Calculated properties

gas-phase oxidative addition of Si<sub>2</sub>H<sub>6</sub> to RhH(CO)<sub>3</sub> to form RhH(SiH<sub>3</sub>)<sub>2</sub>(CO)<sub>3</sub> by CCSD(T)//ωB97X-D3(BJ) (remark: the same calculation in ωB97M-V missed its lab check on activation energies; its basis overbinds saddles with such heavy atoms, so the barrier is probably too low) -> ΔH‡ (298 K, singlet path, vs. separated reactants) 20.2 kJ mol⁻¹
gas-phase oxidative addition Ru(CH3)Cp(CO) + H2O → RuH(CH3)Cp(OH)(CO) by PBE0-D3(BJ)//ωB97X-D3(BJ) (remark: the same calculation in ωB97M-V missed its lab check on activation energies) -> ΔH‡ (298 K, singlet path, vs. separated reactants) 35.7 kJ mol⁻¹
quartz (SiO<sub>2</sub>) (P3<sub>2</sub>21), defect pair of sulfur on the oxygen site and magnesium on the silicon site, charge state +2, C1 symmetry by HSE06 at r²SCAN's lattice -> ⟨d(S–O)⟩ over 2 O neighbors of the defect S 1.593 Å
β-Ga2O3 (C2/m), Li on Ga's site next to Si on Ga's site, charge -1, on the Ga site with 4 O at 1.84 to 1.87 Å and the Ga site with 6 O at 1.94 to 2.07 Å by r2SCAN -> Bader partial charge q on one oxygen atom lying 0.9 Å from the defect center -1.49 e, Bader partial charge q on one oxygen atom lying 2.2 Å from the defect center -1.48 e, Bader partial charge q on one oxygen atom lying 2.3 Å from the defect center -1.31 e, Bader partial charge q on one oxygen atom lying 2.4 Å from the defect center -1.30 e, Ga QTAIM charge (single atom, 2.7 Å from the defect centre, lower-valued of 2 site types there) 1.92 e, q<sub>Bader</sub>(Ga) for one atom 2.7 Å from the defect center (higher of 2 distinct values at this distance) 1.99 e
indium zinc oxide (amorphous, 5 In per 1 Zn), In atom (with a share of the trapped electrons; neighbours O at 2.09, 2.17, 2.17 and 2.17 Å; nearest metal In at 2.87 Å; 2.67 Å from the defect) at interstitial H (charge -1; as a hydroxyl; nearest metals Zn at 2.5 Å, Zn at 2.6 Å, In at 2.7 Å, In at 2.7 Å and In at 2.8 Å) by r2SCAN (remark: a learned potential made the glass; it may ionize in a larger cell; metals trap two of the electrons, and in HSE06 such forms are almost never as stable as charge +1) -> Δn<sub>s</sub> in the atomic sphere relative to the same atom without the defect 0.08
Ru<sub>2</sub>Si (Pnma), freestanding 0.8 nm (010) film, at 300 K, for charge transport in the [001] direction in a slab of 4 atomic planes by PBEsol on rescaled r²SCAN geometries (remark: not checked against measurements) -> ballistic Landauer conductance per width 3.13 G₀/nm, area-specific ballistic conductance G<sub>bal</sub>/A 0.304 ×10¹⁵ S/m², ballistic conductance per area normalized to the bulk value 0.555, conductivity normalised by its bulk value at the same constant τ 0.382
AlSb, sulfur on the antimony site, charge +1, defect conc. 1E20 cm-3, w/o free-carrier scattering by PBEsol (partly with r²SCAN force constants) + T-matrix and Boltzmann transport (remark: the same calculation in r2SCAN missed its lab check on dopants that give free carriers; the defect's scattering is probably a little low) -> average defect scattering rate of 0.5 THz phonons from the force-constant difference alone 0.0033 ns⁻¹, average defect scattering rate of 1 THz phonons from the force-constant difference alone 0.15 ns⁻¹, average defect scattering rate of 1.5 THz phonons from the force-constant difference alone 5.3 ns⁻¹, average defect scattering rate of 2 THz phonons from the force-constant difference alone 45 ns⁻¹, average defect scattering rate of 3 THz phonons from the force-constant difference alone 57 ns⁻¹
an O vacancy with added F near the interface of Si4O5N2 on Si(001), 0.6 Å into the amorphous Si4O5N2 from interface 1 by r2SCAN (remark: one site in one model; the same calculation in HSE06 missed its lab check) -> Fermi energy relative to the Si VBM at which charge states +1 and 0 are equally stable 0.18 eV, Fermi energy relative to the Si VBM at which charge states 0 and -1 are equally stable 0.32 eV
6-fold site of α-AlF<sub>3</sub>(01-12), reaction Al* + 3 F* + 3 HI(g) → Al vacancy + AlI3(g) + 3 HF(g) at a top Al atom (originally bonded to 6 F), 1.92 nm² slab cell by HSE06-D3(BJ)//r²SCAN+rVV10 (remark: r2SCAN+rVV10 missed its lab check on which materials etch) -> overall reaction energy per removed atom 5.86 eV
initially bare Ag(111), after adsorbing 1.2 O per nm², reaction O(g) → O(surface), 0.86 nm² cell by rev-vdW-DF2//r²SCAN+rVV10 (remark: r2SCAN+rVV10 missed its lab check) -> integral reaction energy at this coverage, averaged from zero coverage -3.59 eV
AlN, defect pair of a vacant aluminum site and sulfur on the nitrogen site, total magnetization (μB): 2 for q = 0, 1 for q = -1, metastable minimum for q = -1 by DD-r²SCAN (remark: such values missed their lab check) -> relaxation energy in charge state 0, from the equilibrium geometry of charge state -1 0.83 eV, S<sub>HR</sub> in charge state 0, from the geometry of charge state -1 13, effective phonon energy at charge 0, 0/-1 configuration coordinate 58 meV, relaxation energy in charge state -1, from the equilibrium geometry of charge state 0 0.85 eV, S<sub>HR</sub> in charge state -1, from the geometry of charge state 0 12, effective phonon energy at charge -1, 0/-1 configuration coordinate 62 meV
H<sub>2</sub>O* on Al/Rh-terminated RhAl(110) precovered with 6.9 Al(CH<sub>3</sub>)/nm², slab cell with a surface area of 1.01 nm² by optB88-vdW//rev-vdW-DF2 (remark: the same calculation in rev-vdW-DF2 missed its lab check on clean surfaces; it binds differently on the clean surface) -> E<sub>ads</sub> − E<sub>ads</sub>(clean surface), positive if weaker 0.36 eV
reaction (CH3)2NNH2* → N(CH3)2* + NH2* on Ir(111) precovered with 1.9 (MeCp) per nm², slab cell with a surface area of 1.61 nm² by rev-vdW-DF2 (remark: this method missed its lab check on clean surfaces' barriers) -> reaction barrier measured from the adsorbed reactant 0.26 eV
Mo substituting for Ti at the (131) twin boundary in C54 TiSi<sub>2</sub>, coverage of 2.74 solute atoms per nm², with c the longest axis and a the shortest by LAK + Landauer transport (remark: the same calculation in r2SCAN missed its lab check on pure metals' clean boundaries; the solute hardly binds there; the solute's site lies off the boundary plane; may not be converged) -> change in specific resistance relative to the clean grain boundary 0.74 fΩ m², Sharvin-corrected specific resistance 2.65 fΩ m², R̄ 62.5 %, area-normalised Landauer conductance, G/A 0.2357 ×10¹⁵ S/m²
corundum (Al<sub>2</sub>O<sub>3</sub>), defect pair of zinc on the aluminum site and nitrogen on the oxygen site, charge 0, spin 1, about C1 symmetry, nucleus: O with 4 Al at 1.85 to 2.01 Å, 2.63 Å from the atom with the most spin by HSE06 -> integrated p spin density inside the atomic PAW sphere 0.037 electrons
pristine GaN(10-10), ordered monolayer of the carboxylic acid C7H5F9O2 (R-COOH → RCOO* + H*, R = 1H,1H,2H,2H-perfluorohexyl, H* on a surface anion), grafting density 2.03 molecules/nm², 1 per simulation cell by r²SCAN+rVV10 on rev-vdW-DF2 geometries (remark: this kind of calculation missed its lab check; such changes were mostly too negative) -> surface-dipole contribution to the work function change on coating (vacuum-level step, no band bending) -0.06 eV
gas-phase dissociative electron attachment e⁻ + Cu(MeCp)2 → Cu(MeCp) + MeCp⁻ by PBE0-D3(BJ)//ωB97X-D3(BJ) (remark: not checked against measurements) -> thermodynamic energy threshold E<sub>thr</sub> at 0 K 0.66 eV
Σ19 (116)[1-10] symmetric tilt bicrystal of bcc Mo with Ag at the grain boundary, substitutional at Mo site, 3.27 solute atoms/nm² by PBEsol + Landauer transport (remark: the same calculation in r2SCAN missed its lab check on pure metals' clean boundaries; may not be converged) -> change in specific resistance relative to the clean grain boundary 0.106 fΩ m², Sharvin-corrected specific resistance 0.926 fΩ m², R̄ 54.1 %, area-normalised Landauer conductance, G/A 0.5847 ×10¹⁵ S/m²
noncentrosymmetric orthorhombic Pca2₁ polymorph of ZrO<sub>2</sub>, film orientation (101), biaxial strain +2%, switching mode uniform, path with polar and spacer layers exchanged by r2SCAN (remark: the same calculation in r2SCAN+rVV10 missed its lab check; real films switch at far lower fields) -> ideal coercive field from the steepest point of the switching energy profile, forward 6.7 MV/cm, intrinsic E<sub>c</sub> from the steepest slope of the path (backward) 6.7 MV/cm
monolayer PtSe2 on a polar monolayer of CuGaP2Se6, √3×√3 on 1×1 cells, rotated by 30°, the polar layer strained to fit by r²SCAN+rVV10 (remark: not checked against measurements) -> biaxial lattice strain on CuGaP<sub>2</sub>Se<sub>6</sub> 1.1 %, magnitude of the vacuum-level difference across a freestanding CuGaP<sub>2</sub>Se<sub>6</sub> layer on this lattice 0.354 V, biaxial lattice strain on PtSe<sub>2</sub> 0.00 %
cyclo[C(CH<sub>2</sub>CH<sub>3</sub>)(SiH<sub>2</sub>)CHCHCHCH]* decomposition to adsorbed ethylcyclopentadienyl and SiH<sub>2</sub>* over Co/Si-terminated CoSi<sub>2</sub>(110) by RPBE//rev-vdW-DF2 (remark: not checked against measurements) -> surface reaction energy ΔE, each adsorbate in its own cell -0.07 eV
TiSi (Pnma), Fe migration by the vacancy mechanism, on Ti's site, paired with a vacancy of Ti, axes b < c < a by RPBE on r²SCAN geometries (remark: not checked against measurements; activation energies built on it missed their lab check) -> E<sub>m</sub> along [010] 2.98 eV, upper bound on the barrier to 3D long-range migration, E<sub>m</sub> 3.41 eV, peak energy of the highest impurity–vacancy exchange step, measured from the most strongly bound impurity–vacancy pair 2.27 eV
gaseous GaBr2, name: gallium dibromide by binary-encounter-Bethe (BEB) theory on G0W0 levels//ωB97X-D3(BJ) (remark: not checked against measurements) -> total ionisation cross section σ<sub>ion</sub> for 10 eV electrons 0.112 Å², total ionisation cross section σ<sub>ion</sub> for 12 eV electrons 0.771 Å², total ionisation cross section σ<sub>ion</sub> for 15 eV electrons 2.90 Å², total ionisation cross section σ<sub>ion</sub> for 20 eV electrons 5.93 Å², total ionisation cross section σ<sub>ion</sub> for 30 eV electrons 9.31 Å², total ionisation cross section σ<sub>ion</sub> for 50 eV electrons 11.5 Å²
F_S in free-standing monolayer 2H-WS<sub>2</sub> under 4% biaxial tensile strain by HSE06 (remark: a lower bound, as the guest's own compounds aren't counted; not checked against measurements) -> neutral-state formation energy, W-rich, relative to F<sub>2</sub> gas for F -1.15 eV, neutral-state formation energy, S-rich, relative to F<sub>2</sub> gas for F 0.14 eV
gaseous Ru(C6H6)2, name: bis(benzene)ruthenium by binary-encounter-Bethe (BEB) theory on G0W0 levels//ωB97X-D3(BJ) (remark: not checked against measurements) -> electron collisional ionisation rate coefficient in a Maxwellian plasma with kT_e = 2 eV 3.1e-15 m³/s, electron collisional ionisation rate coefficient in a Maxwellian plasma with kT_e = 3 eV 1.6e-14 m³/s, electron collisional ionisation rate coefficient in a Maxwellian plasma with kT_e = 5 eV 7.5e-14 m³/s, electron collisional ionisation rate coefficient in a Maxwellian plasma with kT_e = 10 eV 3.1e-13 m³/s
amorphous HfO2 between TiN(001) electrodes, N atom (bonded to 4 Ti at 1.98 to 2.09 Å; 2.2 Å from the defect's centre; in the electrode's outer plane) at a Ti vacancy (in the electrode's outer plane) in a stack by PBEsol ΔSCF on r²SCAN geometries (remark: atoms' shifts narrowly missed their lab check; one small model of the interface; the stack has a lower, rebuilt form) -> N 1s core-level shift relative to the same atom in the defect-free structure -0.68 eV, initial-state component of the N 1s CLS vs. the same atom in the defect-free cell -0.63 eV, N 1s ΔBE, final-state part (with defect minus without, same atom) -0.05 eV
O vacancy near the interface of monoclinic-phase HfO<sub>2</sub>(001) on an amorphous SiO<sub>2</sub> layer, within non-crystalline SiO<sub>2</sub>, 0.6 Å from interface no. 1 by TASK (remark: one site in one model; a metastable level in HSE06; the same calculation in HSE06 missed its lab check) -> trap energy above the monoclinic HfO<sub>2</sub> valence band, +2/+1 transition 4.56 eV, trap energy above the monoclinic HfO<sub>2</sub> valence band, +1/0 transition 2.92 eV
a bilayer of PtSSe (Se-Pt-S from the bottom) on PtSSe (S-Pt-Se from the bottom) sliding from AbC AcB to AbC BaC stacking, sites lettered from the bottom, anions in capitals by HSE06-D3(BJ) on r²SCAN+rVV10 geometries (remark: not checked against measurements) -> Δ(V<sub>vac</sub>,top − V<sub>vac</sub>,bottom) -154.1 mV, switchable 2D polarisation (half the magnitude of the change in vertical dipole per unit area) 0.682 pC/m
p(2×2)-reconstructed clean Si(100) with buckled dimers, one impact of a neutral 25 eV F atom, normal incidence, aimed 0.1 Å from the topmost Si atom, impact parameters 0.10 Å to top-layer Si and 1.82 Å to Si lying 1.4 Å below the top, slab temperature 0 K, depth measured from the topmost host atom (negative above it) by r²SCAN molecular dynamics (remark: the pseudopotentials make the closest collision's repulsion too low; the slab is thin for this impact; one trajectory, not a mean) -> projectile depth at 39.8 fs -1.59 Å
amorphous In-Ga-Zn-O (In:Ga:Zn = 2:3:1), O atom (of a hydroxyl; neighbours In at 2.14 Å (which has 5 O), In at 2.37 Å (6 O), In at 2.43 Å (5 O); H at 0.986 Å; 0.99 Å from the defect) at interstitial H (charge +1; as a hydroxyl; nearest metals In at 2.5 Å, In at 2.6 Å, In at 2.8 Å, In at 2.9 Å and Ga at 3.1 Å), 1 eV broadening applied, energy calibrant: measured ZnO peak by r²SCAN with a full core hole (remark: such values missed their lab check; a learned potential made the glass) -> O K-edge XANES onset energy at σ = 0.25 Mb 533.20 eV, centroid energy of the O K-edge absorption spectrum between 528 and 548 eV 538.88 eV, position of the 1st of 3 absorption peaks at the O K edge 534.7 eV, O K-edge absorption peak energy (2nd of 3 peaks) 537.1 eV, O K-edge XANES peak position (peak 3 of 3) 540.6 eV
gaseous W(CO)2, name: dicarbonyltungsten by ωB97M-V//ωB97X-D3(BJ) (remark: spin-contaminated) -> EA_adiab 1.56 eV
wurtzite BeO (P6<sub>3</sub>mc), defect pair of lithium on the beryllium site and fluorine on the oxygen site, most favourable atomic arrangement for each defect charge by r2SCAN (remark: the pair may not be bound; not checked against measurements) -> (2-/0) charge transition level above the VBM 7.79 eV, ∂(ε(0/-2) − E<sub>VBM</sub>)/∂P 30 meV/GPa, pressure dependence of the (0/-2) level depth below E<sub>C</sub>, d(E<sub>C</sub> − E<sub>T</sub>)/dP 19 meV/GPa